Simulation summary

La7Co2Zn2 in Cmmm / DFT (r2SCAN) / (ρλ)_max (worst transport axis): 20.8 ×10⁻¹⁶ Ω m²
Cr3Mn2Ga2 in R-3m / DFT (r2SCAN) / (ρλ)_max (worst transport axis): 37.7 ×10⁻¹⁶ Ω m²